formula  case  functional  remark  isotropic hf interaction constant a of ⁶⁹Ga [MHz]  anisotropic part (A∥ − a_iso)/2 of the ⁶⁹Ga hyperfine interaction [MHz]
alpha-GaN  N self-interstitial, charge 0, spin 1/2, about Cs symmetry, nucleus: Ga with 4 N at 1.97 to 2.07 Å, 3.41 Å from the atom with the most spin  r2SCAN on HSE06 geometries  the isotropic part lacks core polarization; in a test radical the isotropic part was over 25% off the all-electron value  -16.1  0.08